Calculated properties

Crystal, Symmetry, Functional, Volume [Å³ per atom]
anti-NiAs-type rhodium monoboride, -, DFT (PBEsol), 10
Al4 Mn3 Si4 W1, "C2/m, No. 12", DFT (r2SCAN), 13
Cs2CuGaCl6, Fm-3m, HSEsol, 24
Hf2 N4 V1, "Pnma, No. 62", DFT (r2SCAN), 10
Fe7 Mo2 Ti4, "R3̄m, No. 166", DFT (r2SCAN), 14
Co1 Pd5 Ti2, "Cmcm, No. 63", DFT (r2SCAN), 14
Lu1 Os1 Pd1, "P1, No. 1", DFT (r2SCAN), 18
Ag1 Cu1 O4 Rh1 Ti1, "Cm, No. 8", r2SCAN+U, 12